Simulation summary

Ba2ThC6 (space group C2/c), compare: mixture / PBEsol / volume calculated with the PBEsol functional 19.12 Å³ per atom / PBEsol formation energy 0.013 eV per atom
KNi2Cu2Sn2 (space group R-3m), (0001) surface / r2SCAN / electron work function 1.79 eV
Cs6AcSc(AsO4)4 (space group C2/m) / r2SCAN / total magnetic moment per atom 0.00 μB per atom
MgNaSbO4 (space group P1, triclinic) / r2SCAN / E_form -2.08 eV per atom
Nb3Rh2Pb2 (space group I4/mmm), (001) surface / r²SCAN+rVV10 / surface energy σ 0.22 J m⁻²
alpha-lithium aluminate (space group R-3m, rhombohedral) / DD-r²SCANH / difference between the lowest direct and fundamental band gaps (E_dir − E_g) in DD-r2SCANH 0.10 eV
Mg3Na4Sb2O10 (space group P-1, triclinic) / r2SCAN / atomic volume 11.7 Å³ per atom
aluminum-doped 4H-SiC with a doping concentration of 10^18.3 cm⁻³, grown at 1350 °C, an anion share of 0.5 and a hydrogen pressure of 10^−1 bar / VASP (PBEsol) (remark: hydrogen from H2 or its compound with the anion, whichever gives it the lower chemical potential) / log10 of the hole concentration in cm⁻³ 17.67 / E_A − E_V 0.160 eV / common logarithm of the compensating charge per cubic centimetre 12.39 / solute supersaturation Δμ -0.762 eV